First-principles data

HISS gives Ca1 Cu4 P2 (space group R-3m, rhombohedral) a calculated electronic band gap of 0.0 eV.
GGA-PBEsol gives Al2 Hf6 Pt1 (space group P-62m, hexagonal) (at 2 GPa) (remark: without LO-TO splitting) a highest Γ-point phonon frequency of 323 1/cm.